When C4H10N4Si (space group P21) is calculated with r²SCAN+rVV10, the m*_h,b is 6.7 m_0.
When monoclinic CdNa₃SbSe₄ (space group P2₁/c) is calculated with r²SCAN+rVV10, the hole mass 11° off the c-axis is 0.90 m_0, the hole effective mass at 11° from the a* axis is 2.3 m_0 and the m*_h,b is 5.0 m_0.